Simulation summary

Within optB88-vdW, Zn₄Ag₄Ge in I4/mmm, tetragonal (remark: doubtful: it includes the strain energy of another functional's geometry) is found to have a formation enthalpy of 0.0 eV atom⁻¹.

Within r2SCAN meta-GGA, TiRuGe in P6̄2m, hexagonal is found to have a mean atomic volume of 15 Å³ per atom.

Within r2SCAN meta-GGA, BaSrLaTaO₆ in Cm, monoclinic (remark: doubtful) is found to have a directional harmonic mean hole mass ⟨1/mh*⟩⁻¹ of 3.285 m₀.

Within HISS, TiW2NbC2 in Pm is found to have a mean atomic volume of 13 Å³ per atom.